First-principles data

When BaPdPtIn5 [Imm2, no. 44] is calculated with r2SCAN, the electron occupation of the 5s subshell per indium atom is 1.2, the band center ε_5s − EF of occupied In states is -5.59 eV, the electron occupation of the 5p subshell per indium atom is 2.1 and the band center ε_5p − EF of occupied In states is -3.13 eV.
We ran r2SCAN on In10SnS14 [Pm, no. 6] and found that its electron occupation of the 3p subshell per sulfur atom is 4.6 and its occupied S 3p band center relative to the valence band maximum is -2.59 eV.